Calculated properties

crystal	space group	system	functional	remark	result
Ni₂TaHf₃ (110) surface	Fmm2, no. 42	6.6 Å film	DFT (PBEsol)	-	surface energy per unit area 2.37 J/m²
CdSiAsP	I2₁2₁2₁, no. 24	-	DFT (PBEsol)	doubtful	low-frequency dielectric constant 14.6
Bi₃Sb₅O₁₄	P1, no. 1	-	DFT (PBEsol)	-	reflectance R at λ = 589 nm 19.83 %; n(589 nm) 2.563; imaginary refractive index (589 nm) 0.304; n(193 nm) 2.136; imaginary refractive index (193 nm) 1.645
Al₃Ru₆NbTi₂ (101̄0) surface	P3̄m1, no. 164	11.1 Å film	DFT (PBEsol)	-	workfunction 4.28 eV